{"compound": "KNi2Se3", "space_group": "R-3m", "method": "r2SCAN meta-GGA", "average K Bader charge [e]": 0.82, "average Ni Bader charge [e]": 0.38, "average Se Bader charge [e]": -0.53}
{"compound": "cubic CuNiCoSi", "space_group": "F4̄3m", "method": "r2SCAN meta-GGA", "interband contribution to ε2 at 3 eV": 8.6, "interband contribution to ε2 at 5 eV": 7.2}
{"compound": "monoclinic PtV₃N", "space_group": "C2/m", "method": "r2SCAN meta-GGA", "DOS at EF with SOC [per eV per atom]": 0.76, "cohesive energy per atom with spin-orbit coupling (SOC) [eV/atom]": 5.61}
{"compound": "tetragonal Rh₄SrSi₄", "space_group": "P4₂/nmc", "method": "r2SCAN meta-GGA", "⟨V_Bader⟩(Sr) [Å3]": 16.9, "⟨V_Bader⟩(Rh) [Å3]": 18.8, "⟨V_Bader⟩(Si) [Å3]": 12.7}
{"compound": "orthorhombic Al₂Au₃La", "space_group": "Cmcm", "method": "r2SCAN meta-GGA", "bare conduction-electron plasma energy Ep [eV]": 3.45, "smallest eigenvalue of the unscreened plasma frequency tensor [eV]": 3.08, "lowest plasmon frequency [eV]": 11.16, "opaque-surface solar absorptance α_sol [%]": 43, "visible transmittance T_vis at a film thickness of 10 nm [%]": 24, "spectral width of the indefinite-permittivity range [eV]": 0.00}
{"compound": "TiTaC2", "space_group": "R-3m", "method": "r2SCAN meta-GGA", "reflection dip wavelength λ_dip [nm]": 600, "reflectivity at the dip wavelength [%]": 30}
{"compound": "tetragonal NiTiY", "space_group": "P4/nmm", "method": "r2SCAN meta-GGA", "remark": "metallic, and in good metals electrons carry most of the heat", "electronic thermal conductivity from the Wiedemann–Franz law at room temperature [W m-1 K-1]": 15, "K/G": 2.71, "speed of longitudinal sound waves [km/s]": 5.00, "shear-wave speed cs [km/s]": 2.49, "average sound velocity [km/s]": 2.79, "Debye temperature θD [K]": 310, "minimum lattice thermal conductivity [W m-1 K-1]": 0.77}
{"compound": "Pd2Se3", "space_group": "Pmmn", "method": "r2SCAN+rVV10", "average Pd Bader charge [e]": 0.17, "average Se Bader charge [e]": -0.11}